DFT results

compound & symmetry & case & method & remark & result \\
\hline
Sc4Ru3Pd & P4/mmm & - & r2SCAN+rVV10 & - & N(E) within ~0.4 eV of E$_F$ 0.527 states/eV per atom \\
yttrium ruthenium gallium boride (YRu$_2$Ga$_2$B) & P4/mmm, No. 123 & - & HSE06 hybrid DFT & - & N(E) within ~0.4 eV of E$_F$ 0.260 states/eV per atom \\
yttrium palladium germanide (YPdGe$_2$) & C2/m, No. 12 & $\mathrm{Au_{Pd}}$, 1 in every 8 substituted & HSE06 hybrid DFT & doubtful: the cells may differ in a second way, such as a distortion that only some of them made, so their differences needn't come from the stated change & N(E) within ~0.4 eV of E$_F$ 0.268 states/eV per atom \\
titanium tantalum boride (TiTaB$_3$) & Cmcm, No. 63 & neutral $\mathrm{Ta_{Ti}}$, simulation box of 50 atoms & DFT (PBEsol) & - & N(E) within ~0.4 eV of E$_F$ 0.195 states/eV per atom \\
C2 Ge1 Si3 & Pmn2$_1$, No. 31 & - & HSE06 hybrid DFT & - & N(E) within ~0.4 eV of E$_F$ 0.092 states/eV per atom \\
intermetallic VMnFeCo & F$\bar{4}$3m, No. 216 & $\mathrm{Ni_{Mn}}$, 1 in every 8 substituted & DFT (PBEsol) & doubtful & N(E) within ~0.4 eV of E$_F$ 0.806 states/eV per atom; spin polarization around the Fermi energy -24.29 %; net spin magnetic moment per cell 35.24 Bohr magnetons; maximum atom-resolved spin moment 2.116 Bohr magnetons \\
intermetallic CaGa$_2$Al & Pnma, No. 62 & neutral $\mathrm{Ga_{Al}}$, simulation box of 32 atoms & HISS & - & N(E) within ~0.4 eV of E$_F$ 0.240 states/eV per atom \\
intermetallic Ag$_{12}$CuIn$_3$ & P4/mmm, No. 123 & neutral $\mathrm{O_{i}}$, simulation box of 32 atoms & DFT (PBEsol) & - & N(E) within ~0.4 eV of E$_F$ 0.293 states/eV per atom \\